We ran transition-state theory on r2SCAN+rVV10 on the reaction Si-CH3 + H2S → Si-SH + CH4 of one molecule with one Si-CH3 bond in porous carbon-doped oxide (SiCOH) with a methyl-to-silicon ratio of 2:3 (Si27C18O45H54 supercell) (at one 1.84 Å bond picked as typical, with the attacked Si bonded to O at 1.62, O at 1.62, O at 1.64 and C at 1.84 Å, and the leaving C to H at 1.09, H at 1.09, H at 1.09 and Si at 1.84 Å at angles of 111°, 111° and 111° to the bond) (remark: not checked against measurements; the glass is a bond-switching model; may be several orders of magnitude too high; no tunnelling or back reaction) and found that its intrinsic rate constant at 25 °C with the molecule in place at the bond (log10 of the value in s⁻¹) is -30.7 and its log10 of the reaction rate per bond in s⁻¹ at 25 °C, in equilibrium with the gas at 1 bar is -32.7. When single-layer SnTe with the SnS-type structure (at +1% biaxial strain, in a form that is relaxed from a start with the two planes slid opposite ways, and the metals close together between the chalcogens, on the polar form's lattice) is calculated with DFT-LDA (remark: not checked against measurements; the gap closes, so it's sensitive to the k-mesh), the relative energy E_rel with the polar configuration as reference is 265.29 meV per 4-atom cell. We ran transition-state theory with Eckart tunneling on PW6B95-D3(BJ)//ωB97X-D3(BJ) (ωB97X-V for some structures) on the vapor-phase ligand metathesis of MoCl4 with Al(C2H5)3 giving Mo(C2H5)Cl3 and Al(C2H5)2Cl (remark: not checked against measurements; in ωB97M-V at 300 °C it's limited by collisions, so only an upper bound; a far lower saddle may exist; overstated, as the saddle lies below the reactants) and found that its decadic logarithm of the reaction rate constant in cm³ per molecule per second at 100 °C in the high-pressure limit is -9.6, its decadic logarithm of the reaction rate constant in cm³ per molecule per second at 200 °C in the high-pressure limit is -9.5, its decadic logarithm of the reaction rate constant in cm³ per molecule per second at 300 °C in the high-pressure limit is -9.5 and its decadic logarithm of the reaction rate constant in cm³ per molecule per second at 400 °C in the high-pressure limit is -9.5. When (B + F)-doped rutile TiO2 (16-f.u. cell, 1 Ti replaced with B, 1 O replaced with F) (space group P1, lowest-energy configuration sampled, fully relaxed at zero pressure, a ≤ b in the parent rutile frame) is calculated with PBEsol on r2SCAN+rVV10 geometries (remark: not checked against measurements; the rutile cell can't hold a distortion that may lower it), the mean Ti Born charge Z* parallel to a is 5.91 e, the site-averaged b-axis Born effective charge of titanium is 6.01 e, the mean Z*cc(Ti) is 7.20 e, the mean B Born charge Z* parallel to a is 3.16 e, the site-averaged b-axis Born effective charge of boron is 1.44 e and the mean Z*cc(B) is 3.88 e.